La₂Mn₃IrSi₄ (P4̄m2); r²SCAN; ⟨q_Bader⟩(La) 1.50 e; ⟨q_Bader⟩(Mn) 0.43 e; ⟨q_Bader⟩(Ir) -1.64 e; ⟨q_Bader⟩(Si) -0.66 e